Calculations on V2CoNiSi8 (#12) with DFT-PBE yield a mean separation ⟨d⟩ between vanadium and its 8 closest neighbors of 2.557 Å.